Calculated properties

Within DFT-r2SCAN, B at the Ru(0001)/β-Si3N4(0001) coincidence interface (substitutional solute on the Ru sublattice at 1.0 Å from the interfacial plane, 1.58 nm² per solute, 25:3 supercell matching, rotation 30°, in-plane strain in Si3N4 of 2.6% and 2.6%) (remark: not checked against measurements; an idealized interface, with no sites tried inside the Si3N4) is found to have an E_seg vs. interstitial solute in bulk Ru (E_seg < 0: segregation favored) of -0.74 eV.